Within optB88-vdW//PBE0-D3(BJ), the gas-phase reaction Al(C2H5)Cl2 → Al(CH2)Cl2 + CH3 (remark: not checked against measurements) is found to have a Δ_rH(298 K) of 337.8 kJ mol⁻¹.

The reaction SiMe2(C2H4CF3)(NMe2) → C7H15F3NSi* + H* (by C-H scission; SiMe2(C2H4CF3)(NMe2) = (dimethylamino)dimethyl(3,3,3-trifluoropropyl)silane) on pristine Ru(0001) (1.01 nm² cell) was studied in r2SCAN+rVV10 (remark: crowded by its periodic images), where its C–H separation at the saddle point for the bond that breaks equals 1.44 Å, its lower bound on the magnitude of the imaginary vibrational frequency at the transition state equals 875 cm^-1 and its ZPE correction to E_TS (reference: separated reactants) equals -0.17 eV.

The etch step (*Si)(*SiF)2SiF + MeOH(g) → (*Si)(*SiF)2Si(OCH3) + HF(g) (MeOH replacing F) on Si(110), with one F on each top Si atom (1.25 nm² cell) was studied in transition-state theory on HSE06-D3(BJ)//r2SCAN+rVV10 with a CCSD(T) cluster correction (remark: r2SCAN+rVV10 missed its lab check on barriers), where its log₁₀ of the barrier-crossing rate (s⁻¹ per free site) from the gas phase at 25 °C and 1 Torr equals -14.1, its log₁₀ of the barrier-crossing rate (s⁻¹ per free site) from the gas phase at 250 °C and 1 Torr equals -7.6, its log₁₀ of the barrier-crossing rate (s⁻¹ per free site) from the gas phase at 600 °C and 1 Torr equals -3.9, its log10 of the rate constant in s⁻¹ for reaction from the adsorbed state at 25 °C equals -9.4, its log10 of the rate constant in s⁻¹ for reaction from the adsorbed state at 250 °C equals -0.2 and its log10 of the rate constant in s⁻¹ for reaction from the adsorbed state at 600 °C equals 4.7.

the gas-phase reaction Mg(OtBu)2 → Mg(OH)(OtBu) + Me2C=CH2 was studied in r2SCAN-D4//PBE0-D3(BJ) (remark: not checked against measurements), where its H_TS − H_reactants at 298 K, single step equals 246.5 kJ mol⁻¹.

Within optB88-vdW//rev-vdW-DF2, H2 adsorbed on Si-terminated CoSi2(111) precovered with 2.0 Co(Cp) per nm² (1.49 nm² cell) (remark: the same calculation in rev-vdW-DF2 missed its lab check on clean surfaces; the clean surface's cell may differ in width) is found to have a ΔE_ads relative to the clean surface (positive = weaker adsorption) of -0.06 eV.

the gas-phase dissociative ionization e⁻ + Ge(SH) → Ge + SH⁺ + 2 e⁻ was studied in CCSD(T)//ωB97X-D3(BJ) (remark: not checked against measurements; an atom's spin-orbit lowering may be too small), where its thermodynamic threshold (T = 0 K) equals 13.61 eV.

Within PBE0-D3(BJ), gaseous Ge(allyl)2 is found to have a permanent dipole moment of 0.66 D, an energy of the highest occupied molecular orbital of -6.04 eV, a calculated E_LUMO − E_HOMO of 5.53 eV, a zero-point vibrational correction of 369.5 kJ mol⁻¹, a molar entropy under standard conditions of pressure, 298 K of 387 J/(mol K) and a harmonic wavenumber of the strongest infrared band of 1696 cm^-1.

Within HSE06, zirconium hopping between interstitial positions in β-Si3N4 (path: the lowest for long-range travel along one line, charge +2) (remark: the supercell may bias an open shell's anisotropy; not checked against measurements) is found to have a slope of migration energy vs. tensile biaxial strain in the (001) plane of -41 meV/%, a minimum strain derivative of the migration barrier over orientations, uniaxial stress along [100] (tensile strain positive) of -71 meV/% and a highest change in migration barrier per unit tensile strain over all orientations, uniaxial stress along [100] of 32 meV/%.